Simulation summary

crystal & system & method & remark & result \\
\hline
clean Mo(100) + 1.3 S/nm² & recoil ejection of Mo from the surface, kick along the outward normal to the Mo atom, which has 9 Mo-Mo and 1 Mo-S bonds to the surface and lies 1.42 Å below the highest atom, 0.79 nm² cell at 0 K, one trajectory after a recoil of 7.485 eV & r2SCAN molecular dynamics & - & potential energy change ΔV at 14.84 fs along the trajectory 1.25 eV; potential energy change ΔV at 28.18 fs along the trajectory 2.32 eV; potential energy change ΔV at 46.5 fs along the trajectory 3.41 eV; potential energy change ΔV at 67.99 fs along the trajectory 4.63 eV; potential energy change ΔV at 93.04 fs along the trajectory 5.48 eV; potential energy change ΔV at 122.77 fs along the trajectory 5.85 eV \\
Si(100)-2×1 fully covered by Br-Si-Si-Br dimers & recoil ejection of SiBr from the surface, kick along the outward normal to the group SiBr as a whole, which has 3 Si-Si bonds to the surface and whose Si lies 2.10 Å below the highest atom, 1.18 nm² cell at 0 K, one trajectory after a recoil of 17.36 eV & r2SCAN molecular dynamics & - & potential energy change ΔV at 9.39 fs along the trajectory 0.92 eV; potential energy change ΔV at 19.23 fs along the trajectory 2.71 eV; potential energy change ΔV at 29.38 fs along the trajectory 4.45 eV; potential energy change ΔV at 39.95 fs along the trajectory 5.47 eV; potential energy change ΔV at 52.88 fs along the trajectory 6.47 eV; potential energy change ΔV at 64.61 fs along the trajectory 7.41 eV \\
reconstructed a-SiO$_2$ surface with OH, further modified with 1.4 HCl per nm² & recoil ejection of H2O from the surface, kick along the outward normal to the group H2O as a whole, which has no covalent bonds to the surface and whose O lies 2.30 Å below the highest atom, 1.45 nm² cell at 0 K, one trajectory after a recoil of 1.096 eV & r2SCAN molecular dynamics & may be off, as the trajectory didn't conserve energy well; a learned potential made the glass & potential energy change ΔV at 16.3 fs along the trajectory 0.09 eV; potential energy change ΔV at 31.3 fs along the trajectory 0.18 eV; potential energy change ΔV at 47.8 fs along the trajectory 0.24 eV; potential energy change ΔV at 65.09 fs along the trajectory 0.32 eV; potential energy change ΔV at 83.91 fs along the trajectory 0.44 eV; potential energy change ΔV at 104.91 fs along the trajectory 0.62 eV \\
Ge(100)-2×1 fully covered by H-Ge-Ge-H dimers & recoil ejection of Ge from the surface, kick along the outward normal to the Ge atom, which has 4 Ge-Ge bonds to the surface and lies 2.72 Å below the highest atom, 1.28 nm² cell at 0 K, one trajectory after a recoil of 10.96 eV & r2SCAN molecular dynamics & - & potential energy change ΔV at 9.8 fs along the trajectory 1.24 eV; potential energy change ΔV at 21.07 fs along the trajectory 3.06 eV; potential energy change ΔV at 33.42 fs along the trajectory 3.52 eV; potential energy change ΔV at 46.62 fs along the trajectory 3.82 eV; potential energy change ΔV at 59.82 fs along the trajectory 4.59 eV; potential energy change ΔV at 73.02 fs along the trajectory 5.42 eV \\